Within PBEsol, AgMnCdAlO$_4$ (#82) is found to have a magnetic moment of 0.6 μB/atom.

HgMn$_3$Se$_3$Te (#156) was studied in r2SCAN (remark: not the ground state), where its magnetic moment equals 1.9 μB/atom.

Within SCAN+rVV10, CoPd$_5$ (#189) is found to have a magnetic moment of 0.7 μB/atom.

Within r2SCAN+rVV10, Mn$_2$Co$_3$Al (#65) is found to have a magnetic moment of 1.3 μB/atom.